{"compound": "gaseous FeBr(CO)2", "system": "name: bromodicarbonyliron", "method": "ωB97M-V//ωB97X-D3(BJ)", "remark": "spin-contaminated", "Fe 3d share of the extra electron's orbital in the relaxed anion [%]": 46, "C 2p share of the extra electron's orbital in the relaxed anion [%]": 32, "O 2p share of the extra electron's orbital in the relaxed anion [%]": 18, "share of the extra electron's orbital in the relaxed anion that lies outside the free atoms' occupied shells [%]": 4, "root-mean-square radius of the extra electron's orbital in the relaxed anion [Å]": 1.7}
{"compound": "gaseous Fe(acac)2", "system": "name: bis(acetylacetonato)iron", "method": "ωB97M-V//ωB97X-D3(BJ)", "remark": "spin-contaminated", "Fe 3d share of the extra electron's orbital in the relaxed anion [%]": 94, "root-mean-square radius of the extra electron's orbital in the relaxed anion [Å]": 0.9}